Relaxed structures from a DFT study of Au on B's site at the As core of the 90° Shockley partial in BAs (F-43m)

They can include metastable forms and reference structures, such as a clean host or a free molecule. Learned potentials proposed many of the starting structures, and made any amorphous part.

The defect in the dipole's cell (As288AuB287, charge -2), relaxed in r2SCAN:
576
Lattice="16.5858 -16.6472 0.0114 18.557 16.6472 -0.0169 0 0 13.5337" pbc="T T T"
As 17.33 -14.206 0.035
B 19.24 -13.499 0.031
As 13.292 -11.427 0.02
As 19.151 -11.431 0.022
B 15.242 -10.733 0.021
B 21.066 -10.716 0.015
As 9.287 -8.662 0.011
As 15.205 -8.65 0.018
As 21.031 -8.669 0.011
B 17.16 -7.967 0.017
As 22.961 -5.959 0.001
As 17.174 -5.892 0.017
B 24.902 -5.337 0.008
B 7.255 -5.164 0.012
B 13.265 -5.167 0.012
B 19.133 -5.212 0.014
As 24.901 -3.325 0.003
As 30.6 -3.186 0.02
As 7.186 -3.075 0.007
As 13.341 -3.083 0.014
As 19.208 -3.139 0.019
B 21.17 -2.467 0.015
B 3.208 -2.428 0.032
B 15.354 -2.413 0.016
As 21.351 -0.387 0.03
As 32.285 -0.362 0.038
As 15.575 -0.339 0.029
B 17.56 0.35 0.016
B 23.331 0.257 0.038
As 23.771 2.335 0.014
As 17.8 2.422 0.016
As 29.987 2.412 0.025
As 6.493 2.486 0.011
As 12.066 2.553 0.027
B 19.793 3.112 0.016
B 31.935 3.137 0.012
B 14.004 3.178 0.012
As 14.079 5.228 0.008
As 19.898 5.189 0.011
B 16.022 5.906 0.009
B 21.883 5.869 0.012
B 27.857 5.87 -0.003
As 16.051 7.968 0.007
As 21.909 7.958 0.008
B 12.185 8.648 0.006
B 17.993 8.663 0.006
B 23.877 8.659 0.005
As 12.167 10.693 0.008
As 17.969 10.735 0.007
As 23.857 10.755 0.004
B 14.085 11.401 0.002
B 19.909 11.434 0.007
As 19.83 13.51 0.012
B 15.911 14.194 0.012
As 2.991 -0.337 0.08
B 30.292 0.322 0.067
B 0.997 0.355 0.056
B 6.742 0.393 0.085
B 11.605 0.571 0.301
B 9.952 0.566 0.997
As 9.33 2.54 1.529
As 10.303 -3.001 1.594
B 7.363 5.961 1.645
As 14.404 -14.207 1.72
B 16.331 -13.5 1.722
As 16.236 -11.428 1.714
As 22.04 -11.403 1.697
B 12.288 -10.723 1.71
B 18.17 -10.737 1.712
As 18.131 -8.668 1.708
As 23.929 -8.659 1.679
As 12.258 -8.635 1.702
B 8.294 -7.954 1.707
B 20.069 -7.98 1.705
B 25.873 -8.011 1.694
B 14.224 -7.946 1.711
As 25.863 -5.986 1.699
As 14.235 -5.861 1.711
As 20.077 -5.922 1.706
As 8.29 -5.831 1.698
B 22.019 -5.261 1.698
B 27.767 -5.252 1.702
B 16.213 -5.188 1.712
B 10.281 -5.117 1.652
As 22.071 -3.208 1.703
As 27.718 -3.179 1.703
As 4.238 -3.101 1.724
As 16.29 -3.111 1.717
B 24.008 -2.588 1.704
B 29.633 -2.5 1.706
B 6.195 -2.363 1.735
B 18.274 -2.429 1.713
B 12.386 -2.349 1.688
As 24.172 -0.553 1.706
As 29.312 -0.463 1.707
As 18.456 -0.354 1.722
Au 26.596 0.09 1.702
B 20.436 0.333 1.713
B 14.696 0.366 1.733
B 33.222 0.353 1.711
As 14.904 2.441 1.706
As 20.747 2.402 1.706
As 3.641 2.452 1.716
As 26.922 2.525 1.7
B 16.868 3.126 1.708
B 22.795 3.063 1.704
B 28.936 3.129 1.7
B 5.518 3.19 1.694
B 11.181 3.306 1.687
As 16.969 5.199 1.701
As 22.871 5.158 1.7
As 28.886 5.205 1.696
As 11.206 5.309 1.691
B 24.874 5.833 1.698
B 13.143 5.938 1.695
B 18.932 5.89 1.701
As 13.156 7.976 1.693
As 18.966 7.968 1.699
As 24.882 7.956 1.694
B 15.085 8.666 1.696
B 20.926 8.662 1.698
As 15.06 10.724 1.695
As 20.906 10.747 1.699
B 16.983 11.427 1.696
B 22.86 11.46 1.698
As 16.901 13.498 1.697
B 18.817 14.203 1.699
As 18.607 16.295 1.709
As 12.73 -0.281 1.773
B 3.965 0.375 1.781
As 6.032 -0.265 1.876
As 9.847 -0.235 3.034
B 9.403 -2.295 3.296
B 30.293 0.321 3.347
B 8.351 3.275 3.252
As 8.332 5.295 3.315
As 17.329 -14.205 3.414
B 19.24 -13.495 3.414
As 13.293 -11.43 3.402
As 19.15 -11.43 3.404
B 15.243 -10.735 3.406
B 21.07 -10.729 3.396
As 9.285 -8.663 3.401
As 15.206 -8.654 3.401
As 21.033 -8.675 3.394
B 17.161 -7.969 3.401
B 22.964 -7.996 3.38
B 11.257 -7.936 3.39
As 22.961 -5.961 3.39
As 17.176 -5.894 3.401
As 11.258 -5.822 3.374
B 24.902 -5.339 3.391
B 13.253 -5.151 3.404
B 19.134 -5.212 3.398
B 7.307 -5.104 3.4
As 24.9 -3.326 3.403
As 30.601 -3.184 3.392
As 13.308 -3.058 3.414
As 19.212 -3.139 3.4
As 7.294 -2.969 3.397
B 21.172 -2.467 3.395
B 3.189 -2.432 3.407
B 15.336 -2.405 3.414
As 21.354 -0.388 3.389
As 32.289 -0.362 3.385
As 2.963 -0.34 3.426
B 23.332 0.257 3.376
B 0.983 0.355 3.409
B 11.792 0.397 3.448
B 17.547 0.352 3.43
As 23.771 2.334 3.393
As 17.8 2.424 3.402
As 29.987 2.411 3.378
As 12.03 2.482 3.375
As 6.471 2.555 3.4
B 25.888 3.04 3.41
B 13.98 3.142 3.394
B 19.795 3.114 3.395
B 31.935 3.135 3.391
As 25.858 5.149 3.423
As 14.067 5.208 3.385
As 19.901 5.193 3.391
B 16.015 5.894 3.39
B 21.888 5.875 3.387
B 27.857 5.87 3.392
B 10.253 5.966 3.376
As 10.251 7.988 3.382
As 16.045 7.961 3.386
As 21.918 7.97 3.387
B 12.187 8.654 3.376
B 17.988 8.658 3.389
B 23.893 8.678 3.385
As 12.169 10.697 3.375
As 17.964 10.731 3.387
As 23.884 10.788 3.384
B 14.086 11.404 3.387
B 19.902 11.43 3.388
As 19.819 13.506 3.388
B 15.913 14.195 3.382
B 26.789 -2.618 3.51
As 15.546 -0.332 3.454
B 6.926 0.56 3.701
As 26.456 -0.648 3.959
B 8.57 0.557 4.409
As 9.191 2.52 4.931
As 10.289 -3 5.047
As 24.204 -0.589 5.001
B 7.371 5.947 5.032
As 14.398 -14.213 5.103
B 16.328 -13.506 5.106
As 16.235 -11.432 5.099
As 22.038 -11.395 5.095
B 12.288 -10.739 5.093
B 18.17 -10.738 5.097
As 18.131 -8.668 5.093
As 23.934 -8.663 5.067
As 12.255 -8.645 5.083
B 8.291 -7.954 5.092
B 14.223 -7.954 5.091
B 20.069 -7.98 5.088
B 25.872 -8 5.084
As 25.87 -5.974 5.091
As 14.237 -5.868 5.09
As 20.078 -5.921 5.09
As 8.289 -5.835 5.09
B 22.018 -5.257 5.083
B 27.812 -5.335 5.101
B 16.217 -5.192 5.092
B 10.274 -5.117 5.071
As 27.796 -3.317 5.121
As 22.061 -3.21 5.09
As 4.218 -3.119 5.089
As 16.302 -3.116 5.095
B 23.99 -2.606 5.084
B 29.646 -2.499 5.087
B 6.153 -2.367 5.087
B 18.287 -2.428 5.094
B 12.336 -2.343 5.127
As 18.495 -0.353 5.103
As 29.494 -0.395 5.075
B 20.476 0.338 5.089
B 33.221 0.347 5.086
B 3.844 0.37 5.129
As 14.889 2.44 5.096
As 20.75 2.41 5.083
As 27.004 2.356 5.114
As 3.637 2.458 5.096
B 16.864 3.122 5.091
B 22.782 3.079 5.068
B 28.97 3.099 5.093
B 5.521 3.21 5.096
B 11.13 3.176 5.062
As 11.178 5.234 5.062
As 16.967 5.198 5.084
As 22.864 5.172 5.078
As 28.887 5.186 5.082
B 13.123 5.902 5.071
B 18.933 5.886 5.083
B 24.855 5.879 5.086
As 13.145 7.953 5.067
As 18.965 7.964 5.08
As 24.872 7.978 5.083
B 15.081 8.647 5.075
B 20.924 8.655 5.08
As 15.061 10.706 5.071
As 20.902 10.739 5.078
B 16.983 11.423 5.077
B 22.852 11.447 5.076
As 16.906 13.498 5.074
B 18.825 14.202 5.081
As 18.626 16.296 5.09
As 5.796 -0.286 5.178
As 12.498 -0.256 5.25
B 14.579 0.373 5.158
B 27.551 0.319 5.262
As 8.674 -0.265 6.413
B 9.132 -2.325 6.671
As 23.763 2.362 6.745
B 8.347 3.253 6.665
As 8.323 5.278 6.719
As 17.333 -14.205 6.8
B 19.243 -13.497 6.798
As 13.29 -11.44 6.788
As 19.155 -11.427 6.789
B 15.241 -10.736 6.791
B 21.07 -10.709 6.783
As 9.284 -8.672 6.784
As 15.204 -8.654 6.786
As 21.039 -8.658 6.779
B 11.257 -7.955 6.772
B 17.161 -7.966 6.786
B 22.973 -7.976 6.762
As 17.178 -5.89 6.786
As 22.98 -5.932 6.771
As 11.27 -5.849 6.755
B 24.922 -5.284 6.781
B 7.253 -5.163 6.78
B 13.263 -5.17 6.781
B 19.14 -5.205 6.783
As 24.954 -3.242 6.782
As 30.631 -3.206 6.768
As 7.185 -3.073 6.775
As 13.341 -3.084 6.783
As 19.22 -3.13 6.788
B 26.886 -2.613 6.8
B 21.188 -2.454 6.781
B 3.207 -2.427 6.796
B 15.355 -2.413 6.785
As 21.424 -0.379 6.758
As 32.326 -0.37 6.793
As 2.991 -0.337 6.843
As 15.583 -0.339 6.803
B 17.577 0.35 6.792
B 23.449 0.293 6.753
B 30.364 0.297 6.789
B 0.997 0.354 6.816
As 17.807 2.423 6.784
As 29.999 2.374 6.788
As 6.492 2.486 6.778
As 12.067 2.553 6.793
B 25.839 3.027 6.752
B 19.802 3.11 6.78
B 31.94 3.127 6.786
B 14.004 3.179 6.778
As 25.853 5.144 6.76
As 14.079 5.228 6.771
As 19.899 5.188 6.777
B 10.251 5.942 6.752
B 16.023 5.906 6.773
B 21.884 5.866 6.775
B 27.847 5.852 6.769
As 10.252 7.97 6.757
As 16.051 7.968 6.77
As 21.909 7.958 6.774
B 12.198 8.616 6.766
B 17.993 8.662 6.771
B 23.874 8.666 6.774
As 12.191 10.644 6.768
As 17.97 10.735 6.77
As 23.854 10.759 6.772
B 14.098 11.383 6.761
B 19.909 11.433 6.771
As 19.829 13.51 6.774
B 15.933 14.186 6.77
B 6.74 0.393 6.851
As 27.179 -0.603 6.975
B 11.604 0.57 7.068
B 9.952 0.565 7.763
As 9.329 2.538 8.296
As 23.931 -8.657 8.446
B 10.279 -5.117 8.419
As 10.302 -3.001 8.361
B 7.363 5.961 8.412
As 14.417 -14.213 8.487
B 16.339 -13.499 8.489
As 16.241 -11.427 8.481
As 22.041 -11.402 8.464
B 12.261 -10.778 8.477
B 18.176 -10.731 8.479
As 12.238 -8.667 8.469
As 18.139 -8.66 8.475
B 8.292 -7.954 8.474
B 14.213 -7.965 8.478
B 20.08 -7.964 8.472
B 25.871 -8.01 8.461
As 25.869 -5.983 8.466
As 14.229 -5.871 8.478
As 20.096 -5.9 8.473
As 8.288 -5.831 8.465
B 27.81 -5.362 8.469
B 16.211 -5.192 8.478
B 22.046 -5.221 8.465
As 27.81 -3.353 8.47
As 22.118 -3.153 8.47
As 4.235 -3.099 8.491
As 16.293 -3.112 8.484
B 29.691 -2.577 8.473
B 24.072 -2.496 8.47
B 6.193 -2.362 8.502
B 18.283 -2.428 8.48
B 12.385 -2.349 8.455
As 29.448 -0.541 8.475
As 18.503 -0.355 8.489
As 24.284 -0.42 8.472
As 12.731 -0.281 8.539
B 20.522 0.335 8.48
B 26.208 0.28 8.469
B 33.243 0.347 8.478
B 3.961 0.374 8.548
B 14.697 0.368 8.5
As 26.749 2.315 8.468
As 14.906 2.443 8.473
As 20.765 2.406 8.473
As 3.641 2.453 8.482
B 28.885 2.975 8.467
B 16.871 3.127 8.475
B 22.803 3.064 8.47
B 5.518 3.191 8.461
B 11.181 3.304 8.454
As 28.836 5.119 8.463
As 16.969 5.2 8.468
As 22.87 5.161 8.467
As 11.208 5.304 8.458
B 24.868 5.846 8.465
B 13.148 5.927 8.461
B 18.933 5.889 8.468
As 13.165 7.958 8.46
As 18.965 7.968 8.465
As 24.878 7.964 8.461
B 15.09 8.659 8.462
B 20.925 8.66 8.465
As 15.07 10.716 8.462
As 20.905 10.747 8.466
B 16.99 11.423 8.463
B 22.857 11.463 8.465
As 16.912 13.491 8.463
B 18.824 14.201 8.466
As 18.62 16.294 8.476
As 6.029 -0.265 8.643
As 9.847 -0.235 9.8
As 27.185 -0.602 9.962
B 8.351 3.273 10.018
B 22.974 -7.978 10.143
As 11.257 -5.827 10.139
B 26.888 -2.612 10.139
B 9.402 -2.294 10.062
As 29.999 2.373 10.15
As 12.03 2.482 10.142
As 8.332 5.293 10.08
B 10.253 5.961 10.141
As 10.253 7.982 10.147
B 12.2 8.622 10.15
B 23.89 8.685 10.15
As 12.192 10.647 10.15
As 23.882 10.793 10.15
As 17.333 -14.204 10.183
B 19.243 -13.493 10.182
As 13.291 -11.443 10.168
As 19.154 -11.426 10.171
B 15.242 -10.738 10.17
B 21.074 -10.722 10.162
As 9.283 -8.672 10.162
As 15.206 -8.657 10.167
As 21.041 -8.664 10.16
B 17.162 -7.968 10.166
B 11.252 -7.944 10.154
As 17.18 -5.892 10.165
As 22.981 -5.933 10.154
B 24.923 -5.285 10.153
B 13.251 -5.154 10.169
B 19.141 -5.204 10.163
B 7.306 -5.102 10.166
As 24.955 -3.241 10.157
As 30.632 -3.205 10.178
As 13.308 -3.06 10.179
As 19.224 -3.13 10.164
As 7.293 -2.968 10.163
B 21.19 -2.454 10.163
B 3.189 -2.431 10.177
B 15.337 -2.405 10.178
As 21.428 -0.38 10.195
As 32.33 -0.369 10.165
As 2.963 -0.34 10.197
As 15.554 -0.332 10.214
B 23.451 0.293 10.194
B 30.367 0.296 10.16
B 0.984 0.355 10.183
B 11.791 0.397 10.214
B 17.563 0.352 10.188
As 17.807 2.425 10.168
As 23.764 2.362 10.195
As 6.47 2.554 10.166
B 25.839 3.028 10.184
B 13.98 3.143 10.162
B 19.804 3.111 10.165
B 31.94 3.125 10.15
As 25.853 5.143 10.169
As 14.067 5.207 10.157
As 19.902 5.192 10.159
B 16.015 5.894 10.159
B 21.889 5.872 10.159
B 27.848 5.852 10.155
As 16.046 7.96 10.157
As 21.917 7.969 10.155
B 17.989 8.657 10.158
As 17.965 10.731 10.158
B 14.1 11.385 10.161
B 19.902 11.429 10.157
As 19.819 13.505 10.159
B 15.936 14.187 10.158
B 6.925 0.56 10.468
B 8.569 0.556 11.175
B 27.552 0.32 11.676
As 9.191 2.52 11.697
As 23.934 -8.663 11.829
As 12.255 -8.645 11.847
B 25.872 -8 11.842
As 25.87 -5.974 11.844
B 22.018 -5.258 11.847
B 27.812 -5.335 11.838
B 10.274 -5.117 11.835
As 27.796 -3.317 11.82
As 10.289 -3 11.812
As 27.004 2.357 11.822
B 28.97 3.099 11.842
B 11.13 3.176 11.829
As 11.178 5.234 11.83
As 28.887 5.186 11.843
B 7.371 5.947 11.796
B 13.123 5.902 11.848
B 24.855 5.879 11.842
As 13.145 7.953 11.849
As 18.965 7.964 11.849
As 24.873 7.978 11.84
B 15.081 8.647 11.85
B 20.924 8.655 11.848
As 20.902 10.739 11.846
B 22.852 11.447 11.844
As 14.398 -14.213 11.872
B 16.329 -13.506 11.872
As 16.235 -11.432 11.865
As 22.038 -11.395 11.861
B 12.288 -10.739 11.855
B 18.17 -10.738 11.862
As 18.131 -8.668 11.858
B 8.291 -7.954 11.853
B 14.223 -7.954 11.856
B 20.069 -7.98 11.852
As 14.237 -5.868 11.854
As 20.078 -5.921 11.854
As 8.288 -5.835 11.853
B 16.217 -5.192 11.856
As 22.062 -3.21 11.851
As 4.218 -3.119 11.859
As 16.302 -3.116 11.859
B 23.99 -2.607 11.857
B 29.646 -2.499 11.858
B 6.153 -2.367 11.855
B 18.288 -2.428 11.857
B 12.336 -2.343 11.892
As 24.202 -0.589 11.946
As 18.495 -0.354 11.865
As 29.494 -0.395 11.872
As 5.796 -0.286 11.947
B 20.477 0.338 11.863
B 33.222 0.347 11.877
B 3.844 0.37 11.899
B 14.579 0.373 11.919
As 14.889 2.44 11.862
As 20.75 2.41 11.862
As 3.637 2.458 11.864
B 16.864 3.122 11.856
B 22.782 3.079 11.872
B 5.522 3.21 11.863
As 16.967 5.197 11.852
As 22.864 5.172 11.856
B 18.933 5.886 11.851
As 15.062 10.706 11.852
B 16.983 11.423 11.851
As 16.906 13.497 11.856
B 18.825 14.202 11.857
As 18.626 16.296 11.871
As 12.498 -0.256 12.013
As 26.455 -0.647 12.977
As 8.675 -0.265 13.18
B 26.79 -2.616 13.429
B 9.133 -2.325 13.437
B 8.348 3.255 13.431
B 22.963 -7.993 13.525
B 11.262 -7.947 13.536
As 11.272 -5.844 13.519
B 25.888 3.04 13.524
As 25.858 5.149 13.506
As 8.323 5.281 13.485
B 10.251 5.946 13.517
As 10.249 7.976 13.521
